First-principles data

amorphous InGaZnO4, O atom (neighbours Ga at 1.86 Å (which has 4 O), Zn at 1.92 Å (4 O), In at 2.15 Å (5 O), Zn at 2.38 Å (5 O)), defect-free, quenched sample 7, 1 eV broadening, energy scale calibrated to ZnO's measured peak by LAK with a full core hole on r2SCAN geometries (remark: not checked against measurements; a learned potential made the glass) → O K-edge absorption intensity at the top of peak 1 of 3 (as a cross section) 1.06 Mb, O K-edge absorption cross section at the 2nd of 3 peaks 1.01 Mb, O K-edge XAS peak height (absolute cross section, 3rd of 3 peaks) 0.43 Mb